| Crystal | System | Functional | Mean in-plane normal stress in the tension-positive convention [GPa] |
|---|---|---|---|
| baddeleyite-type HfO₂ | +4.5% isotropic strain within the (001) plane | PBEsol | 17.06 |